DFT results

[rev-vdW-DF2//r2SCAN+rVV10] Cr(CO)6/Si(100)-(2×1)-Cl (one Cl bonded to each dimer atom), intact molecule, surface coverage 0.85 nm^-2 (remark: not checked against measurements): adsorption energy, defined as E(adsorbate/surface) − E(surface) − E(free adsorbate) = -0.26 eV
[ωB97M-V//r2SCAN+rVV10] adsorbed H2O on a fluorinated α-Al2O3 (0001) surface carrying 15.3 bridging F atoms per nm², intact molecule, surface coverage 0.73 nm^-2 (remark: not checked against measurements): adsorption energy, defined as E(adsorbate/surface) − E(surface) − E(free adsorbate) = -0.15 eV
[HSE06-D3//r2SCAN+rVV10] atomic H adsorbed on α-quartz SiO2(10-10) with 7.6 vicinal silanols per nm², coverage 0.76 per nm² (remark: the same calculation in r2SCAN+rVV10 missed its lab check): adsorption energy, defined as E(adsorbate/surface) − E(surface) − E(free adsorbate) = -0.03 eV, adsorption energy E_ads, with ½ E(H2) as the adsorbate reference = 2.24 eV
[HSE06-D3//r2SCAN+rVV10] BCl3/hydroxylated wz-ZnO(0001) with a bridging OH coverage of 5.6 nm⁻², intact molecule, surface coverage 0.92 nm^-2 (remark: not checked against measurements; the slab has an unscreened polarization field; at best metastable, as a reacted form is lower in r2SCAN+rVV10; a bond of the surface opens): adsorption energy, defined as E(adsorbate/surface) − E(surface) − E(free adsorbate) = -2.97 eV
[RPA@PBEsol//r2SCAN+rVV10] EtSH adsorbed on fluorinated monoclinic HfO2(-111), with 18.3 F per nm², intact molecule, surface coverage 0.76 nm^-2 (remark: not checked against measurements; the surface is metastable, as it has a lower form; a bond of the surface opens): adsorption energy, defined as E(adsorbate/surface) − E(surface) − E(free adsorbate) = -0.84 eV
[rev-vdW-DF2] B2H6(ads) on clean Ni(111), intact molecule, surface coverage 1.20 nm^-2 (remark: the same calculation in r2SCAN+rVV10 missed its lab check; at best metastable, as a reacted form is lower in r2SCAN+rVV10): adsorption energy, defined as E(adsorbate/surface) − E(surface) − E(free adsorbate) = -0.89 eV
[rev-vdW-DF2//r2SCAN+rVV10] CoCp(CO)2 adsorbed on β-Si3N4(0001) with 6.0 NH2 and 6.0 NH per nm², intact molecule, surface coverage 0.67 nm^-2 (remark: not checked against measurements): adsorption energy, defined as E(adsorbate/surface) − E(surface) − E(free adsorbate) = -0.47 eV
[rev-vdW-DF2] SiCl2_ads on copper (111) (remark: this method missed its lab check): energy of adsorption (negative = exothermic) = -1.87 eV, reaction energy to form it from the gases HCl, SiH4 and H2 = -2.07 eV
[optB88-vdW//rev-vdW-DF2] adsorbed Al(CH3)2Br on the Al-terminated γ-TiAl(110) surface (remark: the same calculation in rev-vdW-DF2 missed its lab check): energy of adsorption (negative = exothermic) = -1.32 eV, formation energy referenced to solid Al and gas-phase HBr, CH4 and H2 = -1.38 eV
[RPBE-D3//r2SCAN+rVV10] C2H2 adsorbed on single-layer MoS2 without a substrate, intact molecule, surface coverage 0.72 nm^-2 (remark: not checked against measurements): adsorption energy, defined as E(adsorbate/surface) − E(surface) − E(free adsorbate) = -0.18 eV
[rev-vdW-DF2//r2SCAN+rVV10] aniline adsorbed on GaN(0001), with OH on three in four of the top Ga atoms and H2O on the rest, coverage 0.95 per nm², intact (remark: not checked against measurements; the slab has an unscreened polarization field; the surface is metastable, as it has a lower form; at best metastable, as a reacted form is lower in r2SCAN+rVV10): adsorption energy, defined as E(adsorbate/surface) − E(surface) − E(free adsorbate) = -0.67 eV
[r2SCAN+rVV10//rev-vdW-DF2] adsorbed SiCl4 on Si-terminated Mo3Si(110) (remark: the same calculation in rev-vdW-DF2 missed its lab check): energy of adsorption (negative = exothermic) = -0.47 eV, reaction energy to form it from the gases HCl, SiH4 and H2 = -3.80 eV
[rev-vdW-DF2//r2SCAN+rVV10] benzaldehyde adsorbed on hydroxylated anatase TiO2(001), with 4.7 terminal OH per nm², intact molecule, surface coverage 0.78 nm^-2 (remark: not checked against measurements; the real surface's reconstruction is left out): adsorption energy, defined as E(adsorbate/surface) − E(surface) − E(free adsorbate) = -0.85 eV
[RPBE//rev-vdW-DF2] NbI5 adsorbed on Si-terminated NbSi2(10-12) (remark: the same calculation in rev-vdW-DF2 missed its lab check; some starts fell apart, so it may be short-lived): energy of adsorption (negative = exothermic) = -1.53 eV, E_f [reference phases: Nb(s), HI(g), H2(g)] = -4.59 eV
[RPBE-D3//r2SCAN+rVV10] Si(OEt)4 adsorbed on hydroxylated monoclinic ZrO2(-111), with 4.5 bridging OH per nm², intact molecule, surface coverage 0.75 nm^-2 (remark: not checked against measurements; a bond of the surface opens): adsorption energy, defined as E(adsorbate/surface) − E(surface) − E(free adsorbate) = -1.87 eV
[optB88-vdW//rev-vdW-DF2] Ir(MeCp)(cod) adsorbed on Ir(211) precovered with 7.7 O per nm², 1.82 nm² cell, cod: 1,5-cyclooctadiene (remark: the same calculation in rev-vdW-DF2 missed its lab check on clean surfaces; an adsorbed state may be short-lived): energy of adsorption (negative = exothermic) = -2.60 eV
[RPA@PBEsol//r2SCAN+rVV10] NH3 adsorbed at the bare (110) facet of InP, intact molecule, surface coverage 0.68 nm^-2 (remark: this method missed its lab check): adsorption energy, defined as E(adsorbate/surface) − E(surface) − E(free adsorbate) = -1.10 eV
[RPBE] CF/H(1 ML, fcc)/Ru(0001), intact molecule, surface coverage 0.99 nm^-2 (remark: not checked against measurements; at best metastable, as a reacted form is lower in r2SCAN+rVV10; a bond of the surface opens): adsorption energy, defined as E(adsorbate/surface) − E(surface) − E(free adsorbate) = -3.62 eV
[rev-vdW-DF2//r2SCAN+rVV10] HfCl4 adsorbed on hydroxylated tetragonal SrTiO3(001), SrO-terminated, with 3.3 OH bridging two Sr and 3.3 lattice OH per nm², intact molecule, surface coverage 0.83 nm^-2 (remark: not checked against measurements; the real surface's reconstruction is left out; the surface is metastable, as it has a lower form; a bond of the surface opens): adsorption energy, defined as E(adsorbate/surface) − E(surface) − E(free adsorbate) = -3.61 eV
[r2SCAN+rVV10] CH4 adsorbed at the bare (110) facet of In0.5Ga0.5As, intact molecule, surface coverage 0.69 nm^-2 (remark: this method missed its lab check; the alloy is an ordered stand-in): adsorption energy, defined as E(adsorbate/surface) − E(surface) − E(free adsorbate) = -0.22 eV
[r2SCAN+rVV10] Hf(NEtMe)4 adsorbed on a free sheet of graphene, intact molecule, surface coverage 0.77 nm^-2 (remark: not checked against measurements): adsorption energy, defined as E(adsorbate/surface) − E(surface) − E(free adsorbate) = -0.83 eV
[vdW-DF2] SiF2 adsorbed at the bare (110) facet of NiAl, intact molecule, surface coverage 1.08 nm^-2 (remark: the same calculation in r2SCAN+rVV10 missed its lab check): adsorption energy, defined as E(adsorbate/surface) − E(surface) − E(free adsorbate) = -1.17 eV
[r2SCAN+rVV10//rev-vdW-DF2] MoO2Cl adsorbed on Mo(110) precovered with 16.9 Si per nm², 1.12 nm² cell (remark: the same calculation in rev-vdW-DF2 missed its lab check on clean surfaces): energy of adsorption (negative = exothermic) = -3.66 eV
[RPBE//rev-vdW-DF2] SiHCl3 adsorbed on NiSi(111) exposing both Ni and Si atoms (remark: the same calculation in rev-vdW-DF2 missed its lab check): energy of adsorption (negative = exothermic) = 0.21 eV, reaction energy to form it from the gases HCl, SiH4 and H2 = -1.93 eV